{"formula": "Nb3Ru3GeSi2", "sg": "P-62m", "xc": "N12", "ΔEf [eV per atom]": -0.73}
{"formula": "NbMo2S2Se4", "sg": "Cm", "case": "sheet, 1 layer", "xc": "r²SCAN+D3(BJ)", "ΔEf [eV per atom]": -0.83}
{"formula": "Ca2PdPtO6", "sg": "P312", "xc": "RPA@r²SCAN", "ΔEf [eV per atom]": -1.63}
{"formula": "TaTi3Nb10Pd2", "sg": "Pmmm", "xc": "PET-MAD-S 1.6 (machine-learned potential)", "ΔEf [eV per atom]": -0.04}
{"formula": "Mg2Ga2S2Se3", "sg": "P-3m1", "case": "sheet, 1 layer", "xc": "r²SCAN+rVV10", "ΔEf [eV per atom]": -1.14}
{"formula": "Cs2AgBiI6", "sg": "Fm-3m", "xc": "r2SCAN", "ΔEf [eV per atom]": -1.15}
{"formula": "PdCuSn", "sg": "I4/mmm", "xc": "OFR2", "remark": "doubtful: it includes the strain energy of another functional's geometry", "ΔEf [eV per atom]": -0.25}
{"formula": "LaIr4B4", "sg": "P42/n", "xc": "r²SCAN+SOC", "remark": "doubtful: it includes the strain energy of another functional's geometry", "ΔEf [eV per atom]": -0.62}
{"formula": "NbRhPtPd", "sg": "I-4m2", "xc": "PBEsol", "ΔEf [eV per atom]": -0.56}
{"formula": "Y2PdPtAs2", "sg": "Pmc2_1", "xc": "PBEsol", "ΔEf [eV per atom]": -1.22}
{"formula": "CaMg2Zn9", "sg": "C2/m", "xc": "optB88-vdW", "remark": "doubtful: it includes the strain energy of another functional's geometry", "ΔEf [eV per atom]": -0.24}
{"formula": "IrBiS", "sg": "Pca2_1", "xc": "r2SCAN", "ΔEf [eV per atom]": -0.34}
{"formula": "TaMo2MnRu2", "sg": "I4/mmm", "xc": "r²SCAN+rVV10", "remark": "doubtful: it includes the strain energy of another functional's geometry", "ΔEf [eV per atom]": 0.07}
{"formula": "Ta6C5", "sg": "C2/m", "xc": "HSE06", "remark": "doubtful: it includes the strain energy of another functional's geometry", "ΔEf [eV per atom]": -0.79}
{"formula": "YScPd4Sn2", "sg": "R-3m", "xc": "HSE06", "remark": "doubtful: it includes the strain energy of another functional's geometry", "ΔEf [eV per atom]": -1.07}
{"formula": "La3RhIn4", "sg": "Im-3m", "xc": "SevenNet-l3i5 (machine-learned potential)", "ΔEf [eV per atom]": -0.27}